First-principles data

Formula; Symmetry; System; Theory; Remark; Magnetic moment [μB per atom]; experimental value
I5 K2 Mn1; I4mm, #107; -; vdW-DF; -; 0.50; -
Rb2AgNiF6; Fm-3m; (110) surface, 11.9 Å film; r²SCAN+rVV10; -; 0.10; -
O4 Ti1 V1; Pmc21, #26; -; LDA; -; 0.17; -
Ce1 In1 Pd2(10-10) slab; P63/mmc, #194; 4.0 Å thick layer; GGA-PBEsol; -; 0.27; -
Co2 Pt1 Rh1(100) slab; I-4m2, #119; 7.4 Å thick layer; GGA-PBEsol; -; 1.21; -
Mn2Zn5; -; (001) film, about 10 Å thick ({11-23} on the underlying hexagonal axes), with Fe for the outermost Mn; LDA; -; 0.74; -
Co3 Rh2(10-11) slab; R-3m, #166; 11.2 Å thick layer; r²SCAN; -; 1.55; -
Fe2 Ge1(101) slab; I4/mmm, #139; 11.3 Å thick layer; HSE06; -; 1.93; -
Ca1 F6 Mn1(010) slab; C2/m, #12; 14.3 Å thick layer; LDA; -; 0.38; -
Cl6 Cs2 Fe1 Li1(110) slab; Fm-3m, #225; 10.6 Å thick layer; GGA-PBEsol; not the ground state; 0.49; -
Mn1 Pd1 Te4; -; (010)-oriented film, ~8 Å thick ({11-20} of the parent hexagonal lattice), outermost Mn replaced by Cd; HSE12s; -; 0.30; -
Au1 Ni1 Pt4(101) slab; P4/mmm, #123; 10.7 Å thick layer; GGA-PBEsol; -; 0.27; -
Co3Ag2Cu2; I4mm; (100) surface, 5.3 Å film; HISS; -; 0.83; -
Fe3Co2Pd; P4/mmm; (110) surface, 7.7 Å film; HSE06; -; 2.25; -
Cl4 F1 In2 V1; P4/mmm, #123; -; mBEEF; -; 0.25; -
Fe2 Ni2 Pd1 Pt1; P4/mmm, #123; -; HISS; -; 1.50; -
TlNiGaF6; P312; (11-20) surface, 5.2 Å film; GGA-PBEsol; -; 0.22; -
Ir2 O6 Sr1; P-31m, #162; -; GGA-PBEsol; -; 0.19; -
Fe5 Ge3; Im-3m, #229; -; r²SCAN; -; 1.39; Fe5 Ge3 (B8_2, P63/mmc): saturation moment per atom = 1 μB (0 K)
HfMn2; P63/mmc; (10-10) surface, 4.2 Å film; GGA-PBEsol; -; 1.19; -
Ni2Cu; I41/amd; (101) surface, 10.3 Å film; r²SCAN; -; 0.42; -
Na1 Ni1 O2(100) slab; Pmmn, #59; 4.2 Å thick layer; HSE06; -; 0.58; -
Co2 Ni1 Pd2(11-20) slab; R3m, #160; 6.5 Å thick layer; GGA-PBEsol; -; 1.01; -
Mn3 Ta1 Ti2(110) slab; P4/mmm, #123; 6.3 Å thick layer; r²SCAN; doubtful; 0.73; -